Calculated properties

polar orthorhombic (Pca21) ZrO2 with Y on 6.25% of the cation sites and H on 3.12% of the anion sites, stress-free, one quasi-random Zr30Y2O62H2 cell; r²SCAN; average clamped static dielectric constant 25.5; εa at fixed strain (static, long axis) 21.3; static dielectric constant along b at fixed strain 27.0; εcc(0) at fixed strain, c being the polar axis 28.1
amorphous Ga-Zn mixed oxide with a molar Ga-to-Zn ratio of 1:5, O atom (bonded to 1 Ga and 3 Zn; 2.81 Å from the defect) at an O vacancy (charge +2; the missing O was bonded to 4 Zn; nearest metals Zn at 1.9 Å, Zn at 2.0 Å, Zn at 2.3 Å, Zn at 2.4 Å and Ga at 2.9 Å); HSE06 on r2SCAN geometries (remark: such values missed their lab check; a learned potential made the glass); ¹⁷O quadrupolar coupling constant C_Q -2.10 MHz
CdTe (cadmium telluride), Ru atom occupying a Cd lattice site, spin magnetic moments of 4 and 3 μB in charge states 0 and -1, respectively; DD-r2SCAN; generalised configuration coordinate offset ΔQ between the 0 and -1 charge states 2.26 amu^½ Å; max. atomic displacement, 0/-1 0.05 Å
breaking of the Si-N bond by F⁻(aq) in silicon nitride modeled as the cluster SiF₃-N(SiH₃)₂, 1 M etchant, no further explicit water, associative path; LC-ωPBE-D3(BJ)/SMD//B3LYP-D4 (remark: this method missed its lab check; with so few waters the separated reactants lie too high, so the etchant seems too reactive); ΔG of the reactant complex vs. separated reactants (25 °C) 20.5 kJ mol⁻¹; Gibbs energy of activation Δ‡G for TS1 measured from the isolated reactants (formation of the Si-F bond, 25 °C) 27.3 kJ mol⁻¹; free energy of the adduct intermediate relative to the isolated reactants at 25 °C -108.8 kJ mol⁻¹; G(product complex) − G(separated reactants) at 25 °C 69.4 kJ mol⁻¹